- Ti3Cu2O in P4132, neutral Ti vacancy, 24-atom cell: LDA near-Fermi-level density of states (DOS, window half-width ≈ 0.4 eV) 0.938 states/eV per atom
- Y2Ni3InGe4 in P-4m2: r²SCAN+rVV10 near-Fermi-level density of states (DOS, window half-width ≈ 0.4 eV) 0.354 states/eV per atom
- LaPd4Al in Cmmm: HSE06 near-Fermi-level density of states (DOS, window half-width ≈ 0.4 eV) 0.281 states/eV per atom
- 2H-NbS2 in P63/mmc, point defect Br(S), Br doping level: 6.25%: rVV10 (remark: doubtful: the cells may differ in a second way, such as a distortion that only some of them made, so their differences needn't come from the stated change) near-Fermi-level density of states (DOS, window half-width ≈ 0.4 eV) 0.610 states/eV per atom
- Ti4AuZn in P4/mmm, point defect W(Ti) (next to 8 Ti and 4 Zn), 1 in every 16 substituted: r2SCAN near-Fermi-level density of states (DOS, window half-width ≈ 0.4 eV) 0.749 states/eV per atom
- W3Mo3RuIr in R3, point defect Cu(Ir), 1 in every 4 substituted: HSE12 near-Fermi-level density of states (DOS, window half-width ≈ 0.4 eV) 0.666 states/eV per atom
- Ca9In4N in P-1, point defect N(i)^{0}, 28-atom supercell: PBEsol near-Fermi-level density of states (DOS, window half-width ≈ 0.4 eV) 0.611 states/eV per atom
- Cu2PdCo4Pt in P4/mmm: LDA near-Fermi-level density of states (DOS, window half-width ≈ 0.4 eV) 1.229 states/eV per atom, spin polarisation of the electronic states near the Fermi level -62.91 %, highest spin magnetic moment among all atomic sites 1.668 μB
- SrPdGe3 in I4mm: r2SCAN near-Fermi-level density of states (DOS, window half-width ≈ 0.4 eV) 0.320 states/eV per atom
- Ti2Si3 in Fmmm, point defect H(i)^{0}, 30-atom supercell: LDA near-Fermi-level density of states (DOS, window half-width ≈ 0.4 eV) 0.366 states/eV per atom
- LuFe2Si2 in I4/mmm, neutral Fe vacancy, 25-atom cell: PBEsol near-Fermi-level density of states (DOS, window half-width ≈ 0.4 eV) 0.859 states/eV per atom, spin polarisation of the electronic states near the Fermi level -21.30 %, net magnetic moment of the simulation cell (spin only) 3.295 μB, highest spin magnetic moment among all atomic sites 0.516 μB
- D019 Mn3Ge, point defect Ag(Ge), 1 in every 6 substituted: HSE06 near-Fermi-level density of states (DOS, window half-width ≈ 0.4 eV) 0.454 states/eV per atom, spin polarisation of the electronic states near the Fermi level -45.93 %, net magnetic moment of the simulation cell (spin only) 72.62 μB, highest spin magnetic moment among all atomic sites 4.155 μB
- Li3SrTa4O12 in Im-3, point defect Cu(Li), 1 in every 6 substituted: HSE06 near-Fermi-level density of states (DOS, window half-width ≈ 0.4 eV) 0.125 states/eV per atom
- In2Ga2Al2P3N3 in Pmm2: PBEsol near-Fermi-level density of states (DOS, window half-width ≈ 0.4 eV) 0.091 states/eV per atom, mixing energy relative to InGaAlN3 and InGaAlP3 in the Pmm2 structure 208.1 meV per atom
- Ca2IrRh3 in R-3m, point defect Rh(Ir)^{0}, 24-atom supercell: r²SCAN-L near-Fermi-level density of states (DOS, window half-width ≈ 0.4 eV) 1.004 states/eV per atom
- Pt3Bi2Se2 in I213, point defect Br(Se), 1 in every 8 substituted: HSE06 near-Fermi-level density of states (DOS, window half-width ≈ 0.4 eV) 0.193 states/eV per atom
- Sc10Sb3Te3 in P-62m: AM05 near-Fermi-level density of states (DOS, window half-width ≈ 0.4 eV) 0.829 states/eV per atom
- PdCu4Sb in F-43m, point defect Pt(Cu), 1 in every 16 substituted: r²SCAN+rVV10 near-Fermi-level density of states (DOS, window half-width ≈ 0.4 eV) 0.411 states/eV per atom
- Mg2YPd in Cmcm, point defect Pt(Pd), 1 in every 6 substituted: AM05 near-Fermi-level density of states (DOS, window half-width ≈ 0.4 eV) 0.576 states/eV per atom
- Ca5Ge3 in I4/mcm, point defect Al(Ge) (9-fold site), 1 in every 12 substituted: LDA near-Fermi-level density of states (DOS, window half-width ≈ 0.4 eV) 0.485 states/eV per atom
- W5TaMo3 in Imm2: OFR2 near-Fermi-level density of states (DOS, window half-width ≈ 0.4 eV) 0.458 states/eV per atom
- CaMg2Au2 in P2/m, point defect Ni(Au), 1 in every 12 substituted: r2SCAN near-Fermi-level density of states (DOS, window half-width ≈ 0.4 eV) 0.442 states/eV per atom
- Ti5TaN6 in C2/m: r²SCAN+SOC near-Fermi-level density of states (DOS, window half-width ≈ 0.4 eV) 0.436 states/eV per atom
- Nb4BSi in P4/mcc: HISS near-Fermi-level density of states (DOS, window half-width ≈ 0.4 eV) 0.333 states/eV per atom